trigonal ordered ReS₀.₅Te₁.₅ (space group P3̄m1) by r2SCAN meta-GGA => density of states within about 0.4 eV of the Fermi level 0.821 states/eV per atom
HfWO<sub>5</sub> (space group I4mm) by GGA-PBE => calculated smallest direct gap 1.551 eV
SrNi<sub>2</sub>As<sub>2</sub> (space group I4/mmm) by PET-MAD-S 1.6 (machine-learned potential) => lowest optical phonon at the zone centre (negative if imaginary) 10.62 cm⁻¹
In<sub>2</sub>SbAsSe<sub>3</sub>Te<sub>3</sub>, 2D sheet, same cell size and shape as Ga<sub>2</sub>SbAsSe<sub>3</sub>Te<sub>3</sub> by GGA-PBEsol (remark: doubtful) => electron affinity 4.88 eV